DFT results

compound & space group & case & functional & specific surface energy [J m-2] \\
\hline
Ga3PAs2 & C2 & (100)-oriented surface, 17.8 Å thick film & PBEsol & 0.78 \\